- CdZn4S5 [Cm], neutral S vacancy (site 1 of 5), 30-atom cell, from the pure elements: PBE E_f 1.8 eV
- ordered W₀.₅Mo₀.₅N [#26], neutral V_{Mo}, 32-atom supercell, referenced to the pure elements: r²SCAN+SOC (remark: doubtful: it includes the strain energy of another functional's geometry) E_f 0.4 eV
- WTe₂, neutral V_{Te} in a sheet, 36-atom host supercell, Te-rich regime: MACE-MPA-0 (machine-learned potential) E_f 1.5 eV
- In2SeS [P-3m1], neutral In-on-S antisite, under -1.5% of biaxial strain in the (0001) plane, 32-atom cell, from the pure elements: SevenNet-0+D3(BJ) (machine-learned potential) E_f 1.7 eV
- ordered Zr₀.₅Ti₀.₅O₂ [#30], neutral Zr_{Ti}, 24-atom supercell, referenced to the pure elements: LDA (remark: doubtful: it includes the strain energy of another functional's geometry) E_f -1.1 eV
- zinc-blende Si₀.₅Ge₀.₅, neutral V_{Si}, 54-atom host supercell, Si-rich regime: PBEsol (remark: doubtful) E_f 2.1 eV
- ordered W₀.₂₅Mo₀.₇₅Te₂ [#25], neutral V_{Te} (site 2 of 4), 24-atom supercell, referenced to the pure elements: LDA (remark: doubtful: it includes the strain energy of another functional's geometry) E_f 3.3 eV
- GeSiCSn [R3m], neutral Si vacancy, 28-atom cell, from the pure elements: PBE E_f 2.3 eV
- CrB [#63], neutral Hᵢ, 24-atom host supercell, Cr-rich regime: PBEsol E_f 0.9 eV
- Li₃VO₄ [#31], neutral Cuᵢ, 32-atom supercell, referenced to the pure elements: PBE (remark: doubtful: it includes the strain energy of another functional's geometry) E_f 3.5 eV
- ZrSSe, neutral V_{S} in a sheet, 36-atom supercell, referenced to the pure elements: PBEsol E_f 2.7 eV
- Zr₂Sn₂S₇Se [#8], neutral V_{S} (site 3 of 5), 24-atom supercell, referenced to the pure elements: PBE E_f 0.9 eV
- MgY₂Ge₂ [#127], neutral V_{Y}, 30-atom supercell, referenced to the pure elements: MACE-MPA-0 (machine-learned potential) E_f 2.8 eV
- α′-Ga₂S₃ [#9], neutral V_{Ga} (site 1 of 2), 30-atom host supercell, Ga-rich regime: PET-OMat-S (machine-learned potential) E_f 3.6 eV
- NbWSe2Te2 [P3m1], neutral Se-on-W antisite, 24-atom cell, from the pure elements: optB88-vdW (remark: doubtful: it includes the strain energy of another functional's geometry) E_f 3.7 eV
- Si8C5Ge3 [P-4], neutral C vacancy (site 4 of 4), 32-atom cell, from the pure elements: PET-OMat-S (machine-learned potential) E_f 2.2 eV
- ordered AlAs₀.₅Sb₀.₅ [#156], neutral Sb_{Al} (next to 1 As and 3 Sb), 36-atom supercell, referenced to the pure elements: PBE+D4 (remark: doubtful: it includes the strain energy of another functional's geometry) E_f 1.9 eV
- Ag₆SnSb [#25], neutral V_{Ag} (site 4 of 4), 32-atom supercell, referenced to the pure elements: AM05 (remark: doubtful: it includes the strain energy of another functional's geometry) E_f 0.8 eV
- ordered Hf₀.₅Zr₀.₅C [#166], neutral Hf_{Zr}, 28-atom supercell, referenced to the pure elements: PET-OMat-S (machine-learned potential) E_f -0.2 eV
- GeSi3O8 [C2/m], neutral O vacancy (site 1 of 3), 36-atom cell, from the pure elements: PBE E_f 4.9 eV
- Hf₄TaS₆Te₄ [#164], neutral Teᵢ, 45-atom supercell, referenced to the pure elements: rVV10 E_f 2.8 eV
- NbW3Se8 [Pmm2], neutral Se vacancy (site 1 of 4), 24-atom cell, from the pure elements: SevenNet-0 (machine-learned potential) (remark: doubtful: it includes the strain energy of another functional's geometry) E_f 2.9 eV
- ScIn₂AlO₆ [#146], neutral V_{In} (site 2 of 2), 40-atom supercell, referenced to the pure elements: MACE-MPA-0 (machine-learned potential) E_f 6.6 eV
- Zr₃PtS₄Te₄ [#6], neutral V_{Zr} (site 2 of 3), 24-atom supercell, referenced to the pure elements: rev-vdW-DF2 (remark: doubtful: it includes the strain energy of another functional's geometry) E_f 5.6 eV